Calculated properties

Crystal & Space group & Case & Theory & ΔE$_f$ [eV] \\
\hline
Cd$_7$ZnS$_7$Te & R3m & V$_{\mathrm{S}}^{0}$ center (site 6 of 7), 48-atom cell, from the pure elements & MACE-MPA-0 (machine-learned potential) & 2.61 \\